Computed values

ωB97X-D3(BJ) gives gaseous Ru(chd) (name: (1,3-cyclohexadiene)ruthenium) a min. Ru-C distance (centre to ligand) of 2.038 angstrom and a longest center-to-ligand Ru–C distance of 2.061 angstrom. ωB97X-D3(BJ) predicts that gaseous Ru(CO)4(PF3)⁻ (doublet, anion of: tetracarbonyl(trifluorophosphine)ruthenium) has a min. Ru-C distance (centre to ligand) of 1.907 angstrom, a longest center-to-ligand Ru–C distance of 2.186 angstrom, a Ru–P interatomic distance of 2.199 angstrom, a C-Ru-C bond angle (min.) of 85 deg, a largest angle subtended at Ru by two C atoms of 180 deg and a smallest C–Ru–P valence angle of 87 deg. PBE0-D3(BJ) gives gaseous Ru(CO)4(SMe2) a shortest center-to-ligand Ru-C distance of 1.885 angstrom, a longest Ru–C distance from central atom to ligand of 1.933 angstrom, a central-atom-to-ligand Ru-S distance of 2.419 angstrom, a q_IAO of the central Ru of 0.45 e and a Bader partial charge on the Ru centre of 0.67 e.